Calculated properties

Calculations on trigonal MgPbSe2 in P-3m1, #164 with optB88-vdW yield a θD from the mean sound velocity of 232.8 K.
With HISS+SOC, we obtain for Ag2ZnBr4 in I-4 a θD from the mean sound velocity of 112.8 K.